orthorhombic La3Cu (Imm2, #44), (100) slab, 3.6 Å film by r2SCAN+SOC -> mean density of states in a window of roughly ±0.2 eV centred on E_F 1.306 states/eV per atom
monoclinic Mg2Pd3Zn4 (C2/m, #12), (010) slab, 7.8 Å film by GGA-PBEsol -> mean density of states in a window of roughly ±0.2 eV centred on E_F 0.351 states/eV per atom
monoclinic Ga6Te3SeS2 (Cm, #8), atomically thin sheet, 1 layer by HLE16 (remark: doubtful) -> VBM depth below vacuum 6.7 eV
6H-BaFeO3 (P63/mmc), Se substituting for Fe (site 1 of 2), 1 in 6 by HSE -> mean density of states in a window of roughly ±0.4 eV centred on E_F 0.020 states/eV per atom, cell spin magnetic moment 20 Bohr magnetons, maximum site-projected spin moment 4.076 Bohr magnetons
tetragonal Np2Pt2In (P4/mbm, #127) by MACE-MPA-0 (machine-learned potential) -> cell volume per atom 23 Å³ per atom
orthorhombic Ni3AgCu4 (Pmm2, #25) by optPBE-vdW -> cell volume per atom 12 Å³ per atom
tetragonal Ta3Nb4CN6 (I4mm, #107), oxygen on the nitrogen site (site 3 of 6), 16.7% O by r²SCAN -> mean density of states in a window of roughly ±0.4 eV centred on E_F 0.404 states/eV per atom
cubic Pd2CuAs (Fm-3m, #225), nickel on the copper site, 1 in 8 by HSE -> mean density of states in a window of roughly ±0.4 eV centred on E_F 0.332 states/eV per atom